Calculated properties

r2SCAN predicts that the (101) surface of Ta4MnSi [P4/mcc] (3.9 Å film) has a DOS near EF (about ±0.2 eV) of 0.897 states/eV per atom.

WC predicts that the (010) monoclinic Ga₅NPAs₃ surface [Cm] (3.8-Å-thick slab) (remark: doubtful: it includes the strain energy of another functional's geometry) has a surface energy of 0.5 J/m^2.

vdW-DF-cx predicts that tetragonal BaMgAg [P4/nmm] has a theoretical band gap of 0.0 eV.

r2SCAN gives a (10-10)-cut slab of AuPd₂InSn₂ (ca. 12 Å thick, in the ordered crystal's own setting, outermost Sn sites occupied by Cu) a work function Φ of 4.5 eV.

LAK predicts that SrCaY4O8 [F-43m] has an electron effective mass of 0.47 m_0.

SG4 gives rhombohedral Ta₇Nb₇V₇C₁₃P [R3] a DOS near EF (about ±0.4 eV) of 0.485 states/eV per atom.

HSE06 gives orthorhombic NaLiH₂Se₂ [Pnn2] an atomic volume of 22 Å³/atom.

r2SCAN predicts that VCr5Pd2 [P-4m2] has a G_Hill of 67.91 GPa, a VRH-averaged elastic modulus E of 185.1 GPa, a highest zone-center phonon frequency of the computed cell of 275.4 1/cm, a VRH Poisson's ratio of 0.363, a speed of sound (longitudinal, polycrystalline) of 6.048 km s⁻¹ and a vt (polycrystal) of 2.808 km s⁻¹.

r2SCAN gives a neutral S-site vacancy (V_S) (site 2 of 5) in a sheet of WMo₂S₅Te (27-atom host supercell) (remark: doubtful) a valence band maximum below the vacuum level of 5.1 eV.

HISS gives the (010) surface of CsSnSb [C2/m] (8.9 Å film) a CBM depth below vacuum of 3.1 eV.

HSEsol+SOC gives the (110) cubic LaYPdCu surface [F-43m] (5.0-Å-thick slab) (remark: doubtful: it includes the strain energy of another functional's geometry) a surface energy of 0.9 J/m^2.

HSE06 gives the (010) orthorhombic Al₂BAs₃ surface [Imm2] (11.4-Å-thick slab) a valence band maximum below the vacuum level of 5.0 eV.

r2SCAN gives C substituting for N (site 5 of 8) in W2Mo5CrN8 [P3m1] (12.5% C) an a-axis length of 2.833 Å, a unit cell dimension c of 22.62 Å, an average distance from the dopant site to its 6 nearest neighbors of 2.156 Å and a relative change in volume per atom of 0.457 %.

HSE06 predicts that a Te-for-Cl substitution (Te_Cl) in rhombohedral Cs₂TlTiCl₆ [R-3] (1 in every 18 substituted) has a theoretical highest occupied to lowest unoccupied eigenvalue gap of 2.238 eV, a total magnetization of the cell of 2 μB and a largest single-site spin moment (m_max) of 0.878 μB.

r2SCAN gives the neutral Y self-interstitial (Yᵢ) in monoclinic Y₈C₄Bi [C2/m] (supercell size: 26 atoms, reference: pure elements) a defect formation energy of 3.4 eV.

MGGAC predicts that triclinic Hf₄SSe₄Te₃ [P1] has a DOS near EF (about ±0.4 eV) of 0.146 states/eV per atom.

MS-B86bl gives orthorhombic TaW₅As₆ [Amm2] (remark: doubtful: it includes the strain energy of another functional's geometry) an E_mix (ref. WAs and TaAs, both Cmcm) of 10.76 meV atom⁻¹.

PBEsol+DMFT predicts that an Al-for-Ge substitution (Al_Ge) in rhombohedral K₂MnGeF₆ [R-3] (1 in every 4 substituted) has a maximum long-time d-shell magnetic moment in the paramagnetic phase of 4.910 μB and a largest instantaneous d-shell magnetic moment of 4.919 μB.

r²SCAN+D3(BJ) gives a two-dimensional structure of orthorhombic CaO₄Cl₂ [Ccce] (2 monolayers) a valence band maximum below the vacuum level of 4.9 eV.

optB86b-vdW gives a Pd-for-Nb substitution (Pd_Nb) in Cr3Si-type Nb₃Rh (1 in every 24 substituted) a DOS near EF (about ±0.4 eV) of 0.942 states/eV per atom.

r²SCAN+SOC predicts that the (100) surface of Sr2GaSbP [P21/m] (13.9 Å film) has a DOS near EF (about ±0.2 eV) of 0.355 states/eV per atom.

r2SCAN gives LiMgBN2 [I-4m2] a theoretical widest DOS gap near the Fermi level EF of 2.971 eV and a theoretical highest occupied to lowest unoccupied eigenvalue gap of 2.971 eV.

r2SCAN predicts that a neutral Br antisite on the Cl site (Br_Cl) in a sheet of ZrBrCl (36-atom host supercell) has a CBM depth below vacuum of 4.0 eV.

r2SCAN predicts that SbVO4 [I41/a] has an atomic volume of 12 Å³/atom.

HSE06 gives the (010) orthorhombic SrCa₂Au surface [Pnma] (14.9-Å-thick slab) a work function Φ of 2.7 eV.

r2SCAN predicts that the (110) tetragonal MoRu₃Al₂ surface [P4/mmm] (4.2-Å-thick slab) has a work function Φ of 4.8 eV.

PBEsol gives a P-for-Se substitution (P_Se) (site 2 of 2) in triclinic Sn₆Sb₂TeSe₃ [P-1] (1 in every 9 substituted) a DOS near EF (about ±0.4 eV) of 0.471 states/eV per atom.

r2SCAN gives a neutral Hg vacancy in HgGeTe [P3m1] (27-atom cell, from the pure elements) a defect formation energy of 0.1 eV.

r²SCAN-L predicts that a K-for-Sr substitution (K_Sr) in cubic SrCa₇ [Fm-3m] (1 in every 4 substituted) (remark: doubtful: it includes the strain energy of another functional's geometry) has an energy of substitution of 0.6 eV.

LDA predicts that a neutral H interstitial defect (Hᵢ) in monoclinic YCuS₂ [P2₁/c] (supercell size: 32 atoms, reference: pure elements) (remark: doubtful: it includes the strain energy of another functional's geometry) has a defect formation energy of 0.8 eV.

HSE06 predicts that a Ga-for-Al substitution (Ga_Al) (next to 6 Rh and 2 Ru) in orthorhombic RuRh₅Al₆ [Immm] (1 in every 12 substituted) has a DOS near EF (about ±0.4 eV) of 0.116 states/eV per atom.

LDA predicts that the (110) orthorhombic CaMgAuIn surface [Cmc2₁] (8.2-Å-thick slab) has a work function Φ of 3.8 eV.